Calculations on KBBF (BBe₂F₂KO₃) [R32, No. 155] (ε_biax = -0.75% in the (0001) plane) with DFT-LDA yield an electron effective mass m* of 0.59 mₑ.
Calculations on Ge₃S₂SeSn₃Te₃ [Cm, No. 8] with HSE06@PBE yield a theoretical minimum direct band gap of 0.762 eV.
With PET-MAD-S 1.6 (machine-learned potential), we obtain for CdPbSc₄ [P6̄m2, No. 187] (+1% [11̄00] uniaxial strain) an elastic strain energy of 0.530 meV atom⁻¹ and a uniaxial stress (tension positive) of 0.778 GPa.
With DFT (PBEsol), we obtain for a sheet of HfSTe (-1% biaxial strain in its plane) (remark: without LO-TO splitting) a highest phonon wavenumber at q = 0 (without LO–TO splitting) of 302 cm-1.
With r2SCAN meta-GGA, we obtain for B1 CTa (remark: without LO-TO splitting) a highest phonon wavenumber at q = 0 (without LO–TO splitting) of 535 cm-1.
Calculations on Be₃Mn [Pm3̄m, No. 221] with r2SCAN meta-GGA yield a magnetic moment per atom of 0.34 μ_B/atom.
With PET-OMAD-S+D3(BJ) (machine-learned potential), we obtain for MgTe [Fm-3m] (+1% biaxial strain in the (001) plane) an elastic strain energy of 1.877 meV atom⁻¹ and an average in-plane stress (σ_xx + σ_yy)/2 (tensile > 0) of 1.182 GPa.
Calculations on CrFe₂ [Fmmm, No. 69] (ε_biax = +1% in the (001) plane) with r2SCAN meta-GGA yield a DOS near E_F (about ±0.4 eV) of 0.767 states/eV per atom and a maximum local spin moment of 2.432 Bohr magnetons.